Simulation summary

We ran r²SCAN on r²SCAN+rVV10 geometries on a surface O atom (bonded to Si, and to Hf of the adsorbate; 0.4 Å below the adsorbate-free surface's top heavy atom) beside the adsorbed product of the step Hf-O-H* + SiMe3(NMe2) → Hf-O-SiMe3* + HNMe2 (earlier: HfCl4 binds at O-H and loses Cl as HCl, then H2O replaces the grafted group's Cl with OH, releasing HCl (three times)) on hydroxylated α-cristobalite SiO2(101) (single silanols, 4.9 OH/nm²) (surface coverage 0.61 nm⁻²) (remark: the product may have lower forms) and found that its initial-state Bader charge of O (no core hole) is -1.45 e and its Q_Bader of O (final state, incl. core-hole charge) is -0.83 e.